* w-BN, uniaxially strained by +1.2% along [1-100]: GW (G0W0 from PBEsol) calculated band gap 6.73 eV; vs experiment: unstrained BN (h-BN, P63/mmc): band gap = 6.1 eV
* orthorhombic FeNbO2Se2 [Cmmm]: revPBE (remark: not the ground state) calculated band gap 0.00 eV